Simulation summary

Formula & System & Method & Remark & Result \\
\hline
gas-phase electron-impact dissociative ionization e + TaHCl4 → TaCl4⁺ + H + 2e & - & PBE0-D3(BJ)//ωB97X-D3(BJ) & not checked against measurements & thermochemical threshold energy at 0 K 9.52 eV \\
α-GeSe & P_Se & r²SCAN+rVV10 with HSE06 band edges & this method missed its lab check & highest stable charge 0.00 e; lowest stable charge -1 e \\
clean NiAl(110) surface & F atom (bonded to Mo; F-Mo 1.85 Å) of intact adsorbed MoF6, surface concentration Γ = 1.08 nm⁻² & r²SCAN on r²SCAN+rVV10 geometries & partly dissociated, with a bond stretched by over 18% & Bader charge of F (ground state) -0.57 e; Bader charge of F (with the core hole, counting its charge) 0.01 e; adsorbate's gain of Bader electrons with the core hole (which overstates the charge transfer) 0.71 \\
amorphous In-Ga-Zn-O (In:Ga:Zn = 3:1:2) & O atom (bonded to 2 Ga and 1 Zn; 2.56 Å from the defect) at an O vacancy holding two H (charge 0; as two H on metals; the missing O was bonded to 2 In and 1 Ga; nearest metals In at 1.8 Å, Ga at 2.1 Å, In at 2.4 Å, Ga at 3.1 Å and Zn at 3.4 Å) & r²SCAN & such values missed their lab check; a learned potential made the glass; includes a lasting rearrangement of the glass & quadrupole coupling C_Q of ¹⁷O 5.63 MHz; field-gradient asymmetry η 0.25 \\
alpha-Al2O3 (0001) bearing 15.3 bridging OH per nm², with 5.1 OH per nm² replaced by F & reaction OH(surface) + 1/2 F2(g) → F(surface) + 1/2 O2(g) + 1/2 H2(g), surface area of 1.37 nm² per cell & r²SCAN+rVV10 & not checked against measurements & mean reaction energy (from zero up to this coverage) -1.03 eV \\
the reactant complex of the gas-phase oxidative addition CuI + HCl → CuHClI & singlet & ωB97X-D3(BJ) & - & Cl-H distance (bond that the reaction breaks) 1.29 Å; Cl-H Mayer bond order (bond that the reaction breaks) 0.95; Cu-Cl distance (bond that the reaction forms) 2.26 Å; Cu-Cl Mayer bond order (bond that the reaction forms) 0.45; Cu-H distance (bond that the reaction forms) 2.76 Å; Cu-H Mayer bond order (bond that the reaction forms) 0.00 \\
[Ce(H2PO4)(OH)(H2O)6]²⁺(aq) & dodecahedral, singlet, ligand bound by 1 phosphoryl O, protonated at phosphoryl O ×2; ligand, in any protonation state: phosphate & B3LYP-D4/C-PCM with no outer waters & - & highest harmonic wavenumber 3824 cm-1 \\
CH on S's site in free-standing monolayer 1T-HfS2 & - & dielectric-dependent range-separated hybrid r²SCAN & such values missed their lab check & transition level above valence band (+1/-1) 1.21 eV; transition level below conduction band (+1/-1) 1.85 eV; transition level relative to the vacuum level (+1/-1) -6.29 eV \\